Calculated properties

Calculations on wurtzite ZnO with Cd on 25% of the cation sites ((0001) film at -2% biaxial strain, one quasi-random Zn36Cd12O48 cell) with LDA (remark: not checked against measurements; the gap is narrow, which makes responses unsure) yield a longitudinal sound velocity v33^D of 6.30 km/s.
With HSE06, we obtain for wurtzite ZnO doped with Ti (2.08% of cation sites), charge-compensated by cation vacancies (2.08% of cation sites) (zero stress, one Zn46TiO48 special quasirandom structure (SQS)) (remark: not checked against measurements) a longitudinal sound velocity v33^D of 6.29 km/s.